Computed values

With HSE06+rVV10 on r²SCAN+rVV10 geometries, we obtain for one Hf atom on a free-standing pristine SnS₂ monolayer with the octahedral 1T structure (remark: the same calculation in r2SCAN+rVV10 missed its lab check; may not be converged) a depth of the deepest binding site below the free-atom energy (positive if bound) of 8.95 eV and an energy of the transition state for crossing the sheet, with the free atom as zero of -5.28 eV.